Calculated properties

PBE0-D3(BJ) run on gas-phase reaction MoH(NMe2)3 → Mo(NMe2)2 + HNMe2 (remark: not checked against measurements; the saddle lies below the separated products; a ground state's spin is unsure; the products need a change of spin) finished: ΔH‡ (298 K), one step = 165.2 kJ mol⁻¹, ΔS^‡ for one step at 298 K, 1 bar = -5 J/(mol K)
transition-state theory on HSE06-D3(BJ)//r²SCAN+rVV10 run on clean amorphous HfO₂, MoCl5 adsorbed on a full inhibitor layer of aniline (bound by aniline → C6H6N* + H*; 1.7 per nm²), less one molecule per cell,, 1.19 nm² surface unit cell, gas-phase pressure of 10 Pa (remark: not checked against measurements; one patch of a glass that a learned potential made; the reference layer relaxed to a lower form; with estimated vibrations) finished: log10 of the fractional coverage of physisorbed or chemisorbed intact molecules in equilibrium with the gas at 400 °C, not counting reactions = 0.0
rev-vdW-DF2 run on reaction NO* → N* + O* on Si-terminated ZrSi2(021) (axes c < a < b) (remark: not checked against measurements; the surface itself rearranges) finished: reaction energy for separately adsorbed reactants and products = -3.23 eV
PBE0-D3(BJ)//ωB97X-D3(BJ) run on dissociative attachment of a free electron to RhCl₃ (gas phase, products RhCl₂⁻ and Cl) (remark: not checked against measurements; a ground state's spin is unsure) finished: thermodynamic energy threshold E_thr at 0 K = -1.17 eV